Computed values

Compound; Space group; Case; Theory; Result; experimental value
VRuO4; P21/c; -; DFT (LDA); "a-axis length 4.750 angstrom; lattice constant b 4.733 angstrom; c 4.742 angstrom; volumetric mass density 6.729 g/cm³; average distance from each atom to its closest neighbor 1.915 angstrom; β angle of the conventional unit cell 90.45 °"; -
Zr₂CS MAX phase; #194; substitutional chlorine impurity at the sulfur site (ClS), 1 in 8; DFT-r2SCAN; "a-axis length 3.429 angstrom; c 12.24 angstrom; ⟨dNN⟩ (dopant site, 6-fold coordination) 2.756 angstrom; ΔV_atom/V_atom 0.351 %"; -
AlN; -; -; DFT-PBEsol; "a-axis length 3.113 angstrom; c 4.983 angstrom"; a = 3.112 Å (wurtzite, 300 K)
Ti₃Mo₃C₂N₄; #156; -; DFT-r2SCAN; "a-axis length 2.928 angstrom; c 16.33 angstrom"; -